Computed values

SiS2F12 (Pnnm), (110) surface | r2SCAN+rVV10 | ionization potential (IP): 8.1 eV
Nb6MgO16 (P1), temperature: 300 | r2SCAN | κ_L along c at 300 K (r2SCAN-BTE): 5.27 W/m·K
TiGaZnN3 (P2_1) | r2SCAN | net spin moment: 0.0 Bohr magnetons per atom
AgCu3P8 (P1), temperature: 600, bands: hse06, carriers: holes, doping: 19 | phonons at Γ and the response to a field (r2SCAN) | static permittivity entered in the AMSET transport calculation: 14.7 | effective phonon energy for polar optical scattering: 13 meV
K6MgCl8 (I4/mmm) | r2SCAN | V/N: 30 Å^3/atom
Ag2ZnSnTeS3 (Cm), (111) surface | r2SCAN+rVV10 | surface energy per unit area: 0.5 J/m²
Ga9AuPt8Ta8Hf (P31m) | r2SCAN | theoretical density: 13.43 g/cc | cohesive energy of the solid: 6.02 eV per atom
CaB4 (P4/mbm) | r2SCAN | V/N: 10 Å^3/atom